DFT results

Formula & Space group & Case & Theory & Remark & Result & measured \\
\hline
delafossite InAgO2 & #166 & Pd at the In position, 1 out of 7 & GGA-PBEsol & - & substitutional energy 3.44 eV & - \\
monoclinic Ag2Pd3Pt & #11 & - & PET-OMat-S (machine-learned potential) & - & G_Hill 47.22 GPa; aggregate Young's modulus Y (VRH) 127.9 GPa; Hill-averaged Poisson ratio 0.354; polycrystalline longitudinal elastic wave velocity v_l 4.081 km s⁻¹; shear sound speed (polycrystalline) 1.938 km s⁻¹; Debye temperature Θ_D from the average sound velocity 257.2 K & - \\
FeNi5Pt & Imm2 & - & EAM (force field) & - & shear sound speed (polycrystalline) 2.420 km s⁻¹; Debye temperature Θ_D from the average sound velocity 360.0 K & - \\
(11-20)-oriented hexagonal GaZnZr4C2 surface & #187 & 8.2 Å thin film & GGA-PBEsol & - & electronic DOS in a window of about ±0.2 eV centered on the Fermi energy 0.643 states/eV per atom & - \\
hexagonal AlCo6Ta & #187 & neutral Al-on-Co antisite (site 2 of 2), 24-atom cell, chemical potentials of the pure elements & r2SCAN+rVV10 & doubtful: it includes the strain energy of another functional's geometry & formation energy -0.75 eV & - \\
trigonal In5BN3P3 & #156 & Mg at the In position (site 4 of 5), with 20% magnesium & GGA-PBEsol & - & electronic DOS in a window of about ±0.4 eV centered on the Fermi energy 0.268 states/eV per atom & - \\
(101)-oriented tetragonal CuNiZr4 surface & #124 & 8.0 Å thin film & HISS+SOC & - & electronic DOS in a window of about ±0.2 eV centered on the Fermi energy 0.883 states/eV per atom & - \\
(110)-oriented NaCl-type LiI surface & - & 10.5 Å thin film & GGA-PBEsol & - & electron affinity (EA) 2.10 eV & LiI (Fm-3m): electron affinity 1.4 eV \\
tetragonal ZnIr3 & #139 & - & r²SCAN & - & mean atomic volume 14.0 Å3/atom & - \\
Nb3GaC & Cmcm & Ti substituting for Nb (14-fold site), 1 in 18 & r²SCAN & - & electronic DOS in a window of about ±0.4 eV centered on the Fermi energy 0.432 states/eV per atom & - \\
orthorhombic AlGa4Au3Ca2 & #21 & - & HSE & - & electronic DOS in a window of about ±0.4 eV centered on the Fermi energy 0.347 states/eV per atom & - \\
monoclinic Y5TeSe5 & #12 & - & r²SCAN & - & formation energy -2.02 eV atom⁻¹ & - \\
tetragonal Al5TiRh2Cu4 & #139 & - & MACE-MPA-0 (machine-learned potential) & - & formation energy -0.52 eV atom⁻¹ & - \\
SiS2 & - & (010) thin film, roughly 12 Å in thickness, outermost S sites occupied by Te & r²SCAN & - & ionization potential 5.98 eV & - \\
(010)-oriented monoclinic Sn5Se4 surface & #14 & 5.7 Å thin film & HSE & doubtful: it includes the strain energy of another functional's geometry & γ_surf 0.30 J m⁻² & - \\
monoclinic Sn2Ga2In3 & #12 & - & r2SCAN+SOC & - & formation energy 0.11 eV atom⁻¹ & - \\